- ZnTe (zinc telluride), (110)-oriented surface: the study of adsorption in HSE06+D4 (starting from r²SCAN+rVV10's structures) adsorption energy of O by HSE06+D4 2.09 eV, adsorption energy of S by HSE06+D4 0.61 eV, adsorption energy of O less that of S by HSE06+D4 1.477 eV
- Y2AuGe (Amm2), (001) surface: the study of adsorption in HSE06+D4 (starting from r²SCAN's structures) adsorption energy of O by HSE06+D4 -1.43 eV
- Nb3Pd (Pm-3n, cubic), (211)-oriented surface: the study of adsorption in HSE06+D4 (starting from r²SCAN's structures) adsorption energy of O by HSE06+D4 -3.101 eV
- Hf5ZrN4 (C2/m), (11-2) surface: the study of adsorption in HSE06+D4 (starting from r²SCAN's structures) adsorption energy of O by HSE06+D4 -2.85 eV